DFT-r2SCAN run on KRaZrSbO6 [P4/nmm] finished: volumetric mass density = 6.81 g cm⁻³, energy above the convex hull of competing phases = -18 meV per atom, E_coh = 5.43 eV/atom
r2SCAN+D4 run on trigonal GeSi4H2 [P3m1, trigonal] finished: volumetric mass density = 2.46 g cm⁻³, energy above the convex hull of competing phases = 42 meV per atom
DFT-r2SCAN run on monoclinic Ca3Pt2 [C2/m, monoclinic] finished: volumetric mass density = 6.63 g cm⁻³, energy above the convex hull of competing phases = 39 meV per atom, E_coh = 4.39 eV/atom, DOS at E_F = 0.40 per eV per atom
DFT-r2SCAN run on Hf8Al2Bi2N5 [P-3m1] finished: volumetric mass density = 11.76 g cm⁻³, energy above the convex hull of competing phases = 66 meV per atom, E_coh = 6.31 eV/atom, DOS at E_F = 0.38 per eV per atom
DFT-r2SCAN run on hexagonal Ti8Ga5C4 [P-6m2, hexagonal] finished: volumetric mass density = 5.45 g cm⁻³, E_coh = 5.62 eV/atom, DOS at E_F = 0.342 per eV per atom
DFT-r2SCAN run on cubic YLF [Ia-3d, cubic] finished: volumetric mass density = 3.78 g cm⁻³, energy above the convex hull of competing phases = 122 meV per atom, E_coh = 5.47 eV/atom [lab value: LiYF4 (scheelite, I41/a): density = 3.99 g/cm³ (300 K)]
r2SCAN+rVV10 run on Heusler Fe2VGa finished: volumetric mass density = 8.02 g cm⁻³, energy above the convex hull of competing phases = 12 meV per atom, E_coh = 4.63 eV/atom, DOS at E_F = 0.35 per eV per atom
DFT-r2SCAN run on tetragonal Pd8Zn2Se [P4/mmm, tetragonal] finished: volumetric mass density = 10.50 g cm⁻³, energy above the convex hull of competing phases = 24 meV per atom, E_coh = 3.80 eV/atom, DOS at E_F = 0.61 per eV per atom
r2SCAN+rVV10 run on orthorhombic Lu2TiO5 [Cmcm, orthorhombic] finished: volumetric mass density = 7.16 g cm⁻³, energy above the convex hull of competing phases = 87 meV per atom, E_coh = 7.18 eV/atom
DFT-r2SCAN run on orthorhombic CeHfO2N [Pna2_1, orthorhombic] finished: volumetric mass density = 8.85 g cm⁻³, energy above the convex hull of competing phases = 33 meV per atom, E_coh = 7.23 eV/atom
DFT-r2SCAN run on cubic Ti2IrBe [Fm-3m, cubic] finished: volumetric mass density = 8.72 g cm⁻³, energy above the convex hull of competing phases = 177 meV per atom, DOS at E_F = 0.79 per eV per atom
r2SCAN+rVV10 run on Ca3SnTe4 [I4/mmm] finished: volumetric mass density = 4.85 g cm⁻³, energy above the convex hull of competing phases = 13 meV per atom, E_coh = 4.02 eV/atom
DFT-r2SCAN run on monoclinic Ta7Nb3C5P6 [P2/m, monoclinic] finished: volumetric mass density = 10.26 g cm⁻³, energy above the convex hull of competing phases = 74 meV per atom, E_coh = 7.12 eV/atom, DOS at E_F = 0.27 per eV per atom
r2SCAN+rVV10 run on rhombohedral La2C [R-3m, rhombohedral] finished: volumetric mass density = 5.80 g cm⁻³, energy above the convex hull of competing phases = -35 meV per atom, E_coh = 5.61 eV/atom, DOS at E_F = 0.60 per eV per atom
r2SCAN+rVV10 run on monoclinic KS9 [C2/c, monoclinic] finished: volumetric mass density = 1.99 g cm⁻³, energy above the convex hull of competing phases = 28 meV per atom, E_coh = 3.09 eV/atom
DFT-r2SCAN run on Th13N14 [R-3m] finished: volumetric mass density = 11.44 g cm⁻³, energy above the convex hull of competing phases = 29 meV per atom, E_coh = 7.07 eV/atom, DOS at E_F = 0.39 per eV per atom
DFT-r2SCAN run on alpha-tin [Fd-3m, cubic] finished: volumetric mass density = 5.57 g cm⁻³, DOS at E_F = 0.016 per eV per atom [lab value: density = 5765 kg/m³ (α-Sn, 274 K)]
DFT-r2SCAN run on Ti9Si2C6 [P-31m] finished: volumetric mass density = 4.35 g cm⁻³, energy above the convex hull of competing phases = 88 meV per atom, E_coh = 6.57 eV/atom, DOS at E_F = 0.24 per eV per atom
DFT-r2SCAN run on face-centered cubic hafnium finished: volumetric mass density = 13.21 g cm⁻³, energy above the convex hull of competing phases = 85 meV per atom, E_coh = 6.28 eV/atom, DOS at E_F = 1.34 per eV per atom [lab value: Hf (P63/mmc): density = 13.28 g/cm³ (298 K, from structural data), cohesive energy = 619 kJ/mol (atomisation enthalpy)]
DFT-r2SCAN run on orthorhombic Al3BC [Ibca, orthorhombic] finished: volumetric mass density = 2.85 g cm⁻³, energy above the convex hull of competing phases = 101 meV per atom, E_coh = 5.01 eV/atom, DOS at E_F = 0.03 per eV per atom
HSEsol run on tetragonal BiCu16Ga8Al7Te32 [P-4, tetragonal] finished: volumetric mass density = 5.79 g cm⁻³, energy above the convex hull of competing phases = 15 meV per atom
DFT-r2SCAN run on tetragonal Zr2RuPd2Pb2 [I4/mmm, tetragonal] finished: volumetric mass density = 10.35 g cm⁻³, energy above the convex hull of competing phases = 87 meV per atom, E_coh = 5.00 eV/atom, DOS at E_F = 0.44 per eV per atom
rev-vdW-DF2 run on tetragonal BiSc4Se3 [P4/nmm, tetragonal] finished: volumetric mass density = 5.95 g cm⁻³, energy above the convex hull of competing phases = 68 meV per atom, DOS at E_F = 0.56 per eV per atom
DFT-r2SCAN run on wurtzite manganese(II) oxide [P6_3mc, hexagonal] finished: volumetric mass density = 4.58 g cm⁻³, energy above the convex hull of competing phases = 8 meV per atom, E_coh = 4.94 eV/atom [lab value: MnO (cubic, Fm-3m): density = 5.37 g/cm³ (298 K); MnO (rock-salt, Fm-3m): cohesive energy = 4.75 eV per atom]
DFT-r2SCAN run on hexagonal HfCo3B2 [P6/mmm, hexagonal] finished: volumetric mass density = 10.40 g cm⁻³, energy above the convex hull of competing phases = 47 meV per atom, E_coh = 5.98 eV/atom, DOS at E_F = 0.33 per eV per atom
r2SCAN+rVV10 run on monoclinic KNa2BiO4 [P2/c, monoclinic] finished: volumetric mass density = 5.31 g cm⁻³, energy above the convex hull of competing phases = -7 meV per atom, E_coh = 3.69 eV/atom
DFT-r2SCAN run on tetragonal CuAlSi2P4 [I-4, tetragonal] finished: volumetric mass density = 3.04 g cm⁻³, energy above the convex hull of competing phases = -9 meV per atom, E_coh = 4.20 eV/atom
DFT-r2SCAN run on hexagonal Ti2V2GaC3 [P6_3/mmc, hexagonal] finished: volumetric mass density = 5.72 g cm⁻³, energy above the convex hull of competing phases = -11 meV per atom, E_coh = 6.34 eV/atom, DOS at E_F = 0.32 per eV per atom
DFT-r2SCAN run on rhombohedral LiHf3N4 [R-3m, rhombohedral] finished: volumetric mass density = 10.76 g cm⁻³, energy above the convex hull of competing phases = 80 meV per atom, E_coh = 6.72 eV/atom, DOS at E_F = 0.14 per eV per atom
r2SCAN+rVV10 run on trigonal Zr3C [P-3m1, trigonal] finished: volumetric mass density = 6.28 g cm⁻³, E_coh = 6.90 eV/atom, DOS at E_F = 0.728 per eV per atom
DFT-r2SCAN run on rhombohedral NaCaSnSbO6 [R-3, rhombohedral] finished: volumetric mass density = 5.05 g cm⁻³, E_coh = 4.73 eV/atom
DFT-r2SCAN run on tetragonal KLiZnGeP4 [I-4, tetragonal] finished: volumetric mass density = 2.73 g cm⁻³, energy above the convex hull of competing phases = 45 meV per atom, E_coh = 3.10 eV/atom